We ran TASK on interstitial O near the interface of amorphous HfO2 on amorphous InGa3Zn2O8 (1.1 Å into the amorphous InGa3Zn2O8 from interface 1, bonded to 1 Hf + 1 O at charge +2, bonded to 1 Ga + 1 Hf + 1 In at charge -2) (remark: one site in one model; the glass itself may hold the carrier; includes a wider rearrangement of the stack; not converged with the cell's size; the same calculation in HSE06 missed its lab check) and found that its thermodynamic charge-state transition energy (0/-2) measured from the valence band top of amorphous InGa3Zn2O8 is 0.65 eV.
When C on O's site with added H near the interface of amorphous Al2O3 on amorphous InGa3Zn2O8 (1.0 Å into the amorphous InGa3Zn2O8 from interface 1) is calculated with TASK (remark: one site in one model; a metastable level in HSE06; the passivant doesn't stay bonded at the defect; includes a wider rearrangement of the stack; its depth differs with its charge; the same calculation in HSE06 missed its lab check), the thermodynamic charge-state transition energy (+2/+1) measured from the valence band top of amorphous InGa3Zn2O8 is 1.55 eV.